| formula | symmetry | system | functional | remark | result | expt. |
|---|---|---|---|---|---|---|
| LaRhPdP2 | - | (100)-oriented slab, ~8 Å thick, indexed on the ordered crystal's axes, outermost La replaced by Y | vdW-DF3-opt2 | - | calculated band-gap energy 0.0 eV | - |
| NaRhSe2 | R3m, rhombohedral | Cl(Se) (site 1 of 2), doped with 25% chlorine | DFT-HSE06 | - | calculated gap between the highest occupied and lowest unoccupied levels 0.000 eV; net spin magnetization integrated over the cell 1 μ_B; largest on-site spin moment 0.870 μ_B | - |
| MnFeSi2 | P21, monoclinic | (100) facet, d_slab = 13.3 Å | DFT-r2SCAN | doubtful: it includes the strain energy of another functional's geometry | surface energy γ 1.9 J m⁻² | - |
| Ti2Pd2Sn | R-3m, rhombohedral | (0001) facet, d_slab = 4.7 Å | PBEsol+DMFT | - | maximum long-time d-shell magnetic moment in the paramagnetic phase 0.469 μ_B; largest instantaneous d-electron local moment 1.709 μ_B; mass enhancement m*/m 1.326 | - |
| NbIr2Cu | I4/mmm, tetragonal | - | DFT-HSE06 | doubtful: it includes the strain energy of another functional's geometry | formation energy from the elements -0.5 eV atom⁻¹ | - |
| γ-TiCu | P4/nmm | Li substituting for Cu, 12.5% Li | DFT-HSE06 | - | density of states within about 0.4 eV of the Fermi energy 0.444 states/eV per atom | - |
| Hf3ZrNi4Ga2BiSb | C2, monoclinic | - | DFT-HSE06 | - | mass density 10.31 g/cm^3; mean distance to the closest neighbouring atom 2.538 Å; cell length a 8.468 Å; b 11.95 Å; cell parameter along the c axis 5.989 Å; lattice parameter β (conventional cell) 135.0 degrees | - |
| SnGeSi4 | I-4m2, tetragonal | neutral V(Si) (next to 2 Ge and 2 Si), supercell of 30 atoms | DFT-HSE06 | - | calculated gap between the highest occupied and lowest unoccupied levels 0.000 eV | - |
| Cs2SO3 | P-3m1, trigonal | - | SevenNet-l3i5 (machine-learned potential) | - | formation energy from the elements -1.7 eV atom⁻¹ | Cs2SO3 (phase not stated): formation enthalpy = -1103 kJ/mol (298 K) |
| BaLaPd2As2 | P-3m1, trigonal | neutral O(i), supercell of 24 atoms | DFT-HSE06 | - | density of states within about 0.4 eV of the Fermi energy 0.235 states/eV per atom | - |
| BaSr2GaO4F | I4/mcm | Se substituting for O, 1 in 16 | r²SCAN+rVV10 | - | calculated largest eigenvalue gap in the neighborhood of the Fermi level 4.122 eV; calculated gap between the highest occupied and lowest unoccupied levels 4.122 eV | - |
| Ga6As5Sb | Pm | neutral Cu interstitial, 48-atom cell, from the pure elements | r²SCAN+D3(BJ)-ATM | doubtful | E_f 2.0 eV | - |
| Mg2Ni3In | P63/mmc, hexagonal | - | DFT-r2SCAN | - | cell length a 5.101 Å; cell parameter along the c axis 7.941 Å; mass density 6.301 g/cm^3; mean distance to the closest neighbouring atom 2.554 Å; minimum interatomic distance 2.357 Å | - |
| Cu2BiO4 | C2/c, monoclinic | Si(Bi), site fraction 1/4 | PBEsol+DMFT | - | maximum long-time d-shell magnetic moment in the paramagnetic phase 0.720 μ_B; largest instantaneous d-electron local moment 0.938 μ_B | - |
| FeB-type ZrGe | - | (110) facet, d_slab = 6.8 Å | r²SCAN+D3(BJ) | - | density of states within about 0.2 eV of the Fermi energy 0.597 states/eV per atom | - |
| Cd3Zn3S4Se2 | C2, monoclinic | (100) facet, d_slab = 6.0 Å | HSE12 | - | calculated direct band gap 3.293 eV | - |
| CoPtSe4 | C2/m, monoclinic | two-dimensional (2D) nanosheet, 1L | rev-vdW-DF2 | - | work function Φ 5.6 eV | - |
| Ti3V2C5 | C2/m, monoclinic | (010) facet, d_slab = 6.3 Å | v2-sregTM | - | density of states within about 0.2 eV of the Fermi energy 0.305 states/eV per atom | - |
| InGaSeTe | P3m1, trigonal | - | HSE06+D3(BJ) | - | calculated largest eigenvalue gap in the neighborhood of the Fermi level 0.590 eV; calculated gap between the highest occupied and lowest unoccupied levels 0.590 eV | - |
| Fe5Co4Ni | P4/m, tetragonal | (110) facet, d_slab = 8.8 Å | r²SCAN+rVV10 | - | magnetic moment per atom 2.3 Bohr magnetons per atom | - |
| HfTiZnGa | I-4m2 | - | DFT-r2SCAN | - | cell length a 4.143 Å; cell parameter along the c axis 7.737 Å; mass density 9.040 g/cm^3; mean distance to the closest neighbouring atom 2.834 Å; minimum interatomic distance 2.834 Å | - |
| VSe | Cmcm, orthorhombic | Pt(V), site fraction 1/16 | DFT-PBEsol | doubtful: the moment doesn't fit the electron count, so bands are partly filled on this k-mesh | net spin magnetization integrated over the cell 3.315 μ_B; largest on-site spin moment 2.082 μ_B | - |
| ZrTaMo2S8 | P-6m2 | neutral Mo-on-S antisite (site 2 of 4), 36-atom cell | r²SCAN+rVV10 | - | density of states within about 0.4 eV of the Fermi energy 0.407 states/eV per atom | - |
| Sb2S3 | P21/m, monoclinic | two-dimensional (2D) nanosheet, 3 monolayers | r²SCAN+rVV10 | - | VBM depth below vacuum 5.2 eV | - |